At the r²SCAN level, monoclinic Cu$_{2}$ZnSnSeSTe$_{2}$ in Cm shows a ⟨d$_{NN}$⟩ (Sn site, 4-fold coordination) of 2.663 Å.

At the HSE level, Bi2Sn2O7 in C2/m shows a ⟨d$_{NN}$⟩ (Sn site, 4-fold coordination) of 1.977 Å.

At the r²SCAN level, monoclinic ordered Ge$_{0.8}$Sn$_{0.2}$ in C2/m shows a ⟨d$_{NN}$⟩ (Sn site, 4-fold coordination) of 2.629 Å.

According to r²SCAN, monoclinic SnSi$_{5}$ in P2/m has a ⟨d$_{NN}$⟩ (Sn site, 4-fold coordination) of 2.592 Å.

At the GGA-PBEsol level, monoclinic Sn$_{2}$Cd$_{2}$Se$_{3}$Te in Pm shows a ⟨d$_{NN}$⟩ (Sn site, 4-fold coordination) of 2.828 Å.